Q: What does PET-OMat-S (machine-learned potential) give for Mn₂Hg₅Ga (Pbam) (remark: not the ground state)?
A: The V/N is 22 Å³/atom.

Task: estimate the r2SCAN+D3(BJ) result for V₂Te₉ (C2/c).
Answer: calculated band gap Eg 0.3 eV

Task: estimate the r²SCAN result for V2TiReS8 (Pm) (remark: doubtful: it includes the strain energy of another functional's geometry).
Answer: energy per atom referenced to the Pmm2-ordered phase with 57% unlike pairs 11.78 meV/atom

Task: estimate the vdW-DF result for AlB₂N₃ (C2/m).
Answer: calculated band gap Eg 3.3 eV

Task: estimate the HSE06 result for Ti₃CrCN (Amm2) (same cell size and shape as Ti₃MoCN).
Answer: density of electronic states g(E) within roughly 0.2 eV on either side of the Fermi level 0.286 states/eV per atom, near-EF spin polarization -30.02 % and maximum site-projected spin moment 2.156 μ_B

Task: estimate the HSE06 result for Hg3ZnS4 (Amm2) (Imm2 order).
Answer: V/N 24 Å³/atom

Q: What does r²SCAN give for double perovskite Ca₂CoTeO₆ (without spin polarization)?
A: The relative energy (reference: run with ferromagnetic initial moments) is 1226 meV per Co atom.

Task: estimate the HSE06 result for FeZn₂Al₆ (P6̄2m).
Answer: calculated band gap Eg 0.0 eV

Q: What does HSE06 give for Rb₃SiTe₃ (C2/m)?
A: The V/N is 42 Å³/atom.

Task: estimate the HSE06 result for MgZnSe₂ (R3m) (under biaxial strain of +0.8% in the (101̄0) plane).
Answer: unit-cell parameter c 40.81 Å, mass density 4.120 g/cm^3, ⟨dNN⟩ 2.509 Å, shortest Zn–neighbor distance in the first coordination shell 2.477 Å, maximum first-shell bond length around zinc 2.514 Å and εzz (z normal to the (101̄0) plane) -0.697 %

Task: estimate the RPA@PBEsol result for TiNbV2N4 (P4/mmm) (remark: doubtful: it includes the strain energy of another functional's geometry).
Answer: E_f -1.2 eV per atom

Task: estimate the EAM (force field) result for Co₂CuAl₃ (P3m1).
Answer: single-crystal elastic constant C44 34.81 GPa, VRH Poisson's ratio 0.313, polycrystalline longitudinal elastic wave velocity vl 4.936 km s⁻¹, shear sound speed (polycrystalline) 2.576 km s⁻¹ and θD from elastic constants 356.2 K

Task: estimate the r²SCAN result for Cu₃LaAs₂ (P3̄m1).
Answer: V/N 17 Å³/atom

Task: estimate the HSE06+D3 result for S (sulphur) (P3₂21) (pressurized to 1.5 GPa).
Answer: lattice parameter a 7.468 Å, unit-cell parameter c 4.299 Å, mass density 2.308 g/cm^3, ⟨dNN⟩ 2.037 Å, shortest S–neighbor distance in the first coordination shell 2.034 Å and maximum first-shell bond length around sulfur 2.043 Å
When S (rhombic, Fddd) at ambient pressure is measured, the density is 2.08 g/cm³.

Q: What does r2SCAN+SOC give for Lu₅CSe₄ (I4/m)?
A: The V/N is 21 Å³/atom.

Q: What does GGA-PBEsol give for TaRu₄Al₃ (Cmmm) (remark: doubtful)?
A: The density of electronic states g(E) within roughly 0.4 eV on either side of the Fermi level is 0.531 states/eV per atom.